First-principles data

- Fe7B3 (P63mc), C substituting for B, 1 in 12: r²SCAN electronic DOS in a window of about ±0.4 eV centered on the Fermi energy 0.531 states/eV per atom, spin polarization ratio near the Fermi energy -35.03 %, net spin magnetisation per cell 60.16 μB, largest single-site spin moment (m_max) 2.388 μB
- Ba2MgAu (P4/mmm), (110) surface, 5.7 Å film: r²SCAN electronic DOS in a window of about ±0.2 eV centered on the Fermi energy 1.035 states/eV per atom
- SrLaAuSTe2 (Cmcm), (010) surface, 14.4 Å film: HSE06 average nearest-neighbor distance ⟨dNN⟩ 2.779 Å, height difference between the highest and lowest nuclei in the film 12.59 Å, minimum atomic pair distance r_min 2.679 Å
- Ga2Te4Se (C2/m, no. 12): PET-OMAD-S+D3(BJ) (machine-learned potential) (remark: doubtful: the cell and its end members may not have kept one structure) E_mix (ref. Ga2Se5 and Ga2Te5, both C2/m) 54.45 meV per atom
- Co2ZnSi (P4/mmm), (110) surface, 3.8 Å film: PBEsol+DMFT calculated band gap Eg 0.00 eV
- ordered Si0.5Ge0.5 (P63mc, no. 186), neutral silicon vacancy (site 1 of 3), 36 atoms/cell: revM06 (remark: doubtful: the moment doesn't fit the electron count, so bands are partly filled on this k-mesh) calculated electronic gap between occupied and empty levels 0.000 eV, net spin magnetisation per cell 1 μB, largest single-site spin moment (m_max) 0.243 μB
- Cs2AgCuBr3Cl3 (Fmm2, no. 42): PBEsol E_mix (ref. Cs2AgCuBr6 and Cs2AgCuCl6, both I4/mmm) 1.794 meV per atom
- CoPdZn6 intermetallic (P4/mmm, no. 123), neutral cobalt vacancy, 32 atoms/cell: r²SCAN average outward displacement of the defect's nearest neighbors 0.023 Å, maximum host-atom displacement 0.103 Å
- lithium niobium oxide LiNbO2 (P63/mmc, no. 194), iridium incorporated on the lithium sublattice, 25% Ir doping: PBEsol (remark: doubtful: the moment doesn't fit the electron count, so bands are partly filled on this k-mesh) net spin magnetisation per cell 1.787 μB, largest single-site spin moment (m_max) 1.582 μB
- Y4Ir2Pd intermetallic (R-3m, no. 166): rMS-RPBEl (remark: doubtful: it includes the strain energy of another functional's geometry) enthalpy of formation -0.77 eV per atom
- potassium nickel iridium chloride KNiIrCl6 (P312, no. 149), neutral chlorine vacancy, 27 atoms/cell: PBEsol net spin magnetisation per cell 5 μB, largest single-site spin moment (m_max) 1.399 μB
- Mg15Rh3CuHg2 intermetallic (C2/m, no. 12): HSE06 electronic DOS in a window of about ±0.4 eV centered on the Fermi energy 0.377 states/eV per atom, E_mix (ref. Mg5RhCu and Mg5RhHg, both P4/mmm) 4.749 meV per atom
- FeIr3 intermetallic (Pm-3m, no. 221), magnesium incorporated on the iron sublattice, 1/8 substitution: HSE06 (remark: doubtful) net spin magnetisation per cell 28.88 μB
- rubidium palladium oxide Rb2PdO2 (Cmc21, no. 36), (010) facet, 22.3 Å thick film: r²SCAN calculated band gap Eg 0.55 eV
- B-type Sc2O3 (C2/m, no. 12), yttrium incorporated on the scandium sublattice (site 2 of 3), 1/18 substitution: HSE06 (remark: doubtful: it includes the strain energy of another functional's geometry) substitutional energy 0.06 eV
- InAl2NAs2(11-20) surface (P3m1, no. 156), 5.8 Å thick film: N12-SX calculated smallest direct gap 1.445 eV